Compound; Space group; Case; Functional; Mean atomic volume [Å³ per atom]
Al₁₂NbTaTi₂; Pmmm; uniaxially strained by -2% along [100]; SevenNet-l3i5 (machine-learned potential); 15.9